DFT results

Sr2Pd5Cu5 (#47) by DFT (r2SCAN) => resistivity × MFP, worst axis 27.3 ×10⁻¹⁶ Ω m²
KTcBr5 (#2) by r2SCAN+rVV10 => valence-band separation Ev1 − Ev2 within the VBM spin channel 0.03 eV
Pt8Ge (I4/mmm) by DFT (r2SCAN) => Pt-5d N(EF) per eV per Pt atom 1.14, Ge-4s N(EF) per eV per Ge atom 0.25, Ge-4p N(EF) per eV per Ge atom 0.12
BiFeO3 (bismuth iron oxide) (#15) by r2SCAN + SOC => magnetocrystalline anisotropy constant 0.092 MJ/m³, magnetic anisotropy energy (MAE) 0.036 meV per magnetic atom
C6H6FN (#29) by r2SCAN+rVV10 => mh* (∥ c) 1.7 m_0, hole effective mass along [010] 3.6 m_0, effective mass of holes in the a direction 16 m_0
Sr3Mg4Ag4 (#71) by DFT (r2SCAN) => CIELAB lightness L* 87, color coordinate a* 4, CIE 1976 b* coordinate 2, C* value in CIELAB color space 5
Sr5NbN5 (Pbcm) by hybrid DFT (HSE06) => calculated band gap Eg 2.08 eV
KYCuSe3 (#11) by r2SCAN+rVV10 => normalized first moment of the occupied Se 4p projected density of states about EF -1.98 eV